Calculated properties

[vdW-DF-cx] ruthenium palladium germanide (RuPd₃Ge₄) (space group Pm): formation energy = -0.37 eV/atom
[HSE06] Mg-Rh-Cu compound Mg₅Rh₆Cu (space group Immm) (remark: doubtful: it includes the strain energy of another functional's geometry): formation energy = -0.48 eV/atom
[optB88-vdW] Ag-Al compound Ag₅Al₂ (space group R3̄m) (remark: doubtful: it includes the strain energy of another functional's geometry): formation energy = 0.00 eV/atom
[r2SCAN+D3(BJ)] hafnium niobium vanadium nitride (Hf₂NbVN₄) (space group Cm) (remark: doubtful: it includes the strain energy of another functional's geometry): formation energy = -1.61 eV/atom
[MACE-MPA-0 (machine-learned potential)] titanium rhodium nitride (Ti₂RhN) (space group R3̄m): formation energy = -1.22 eV/atom
[r2SCAN] cobalt palladium silicide (Co₂PdSi₂) (space group P4/mbm): formation energy = -0.42 eV/atom
[r2SCAN] Nb₃AsP₂ (space group Fdd2): formation energy = -0.99 eV/atom
[PET-OMAD-S (machine-learned potential)] magnesium cadmium telluride (Mg₂Cd₃Te₅) (space group R3m): formation energy = -0.56 eV/atom
[PBEsol] Ti3Ir2NiGa2Si (space group Amm2): formation energy = -0.81 eV/atom
[HSE06] MgYSn2 (space group I4/mmm) (remark: doubtful: it includes the strain energy of another functional's geometry): formation energy = -0.47 eV/atom
[PBEsol] hafnium zirconium gallium antimonide (Hf₂Zr₄GaSb₂) (space group Amm2): formation energy = -0.67 eV/atom
[HSE06] Cr-Ru-Al compound CrRu₅Al₄ (space group P4/mmm) (remark: doubtful: it includes the strain energy of another functional's geometry): formation energy = -0.64 eV/atom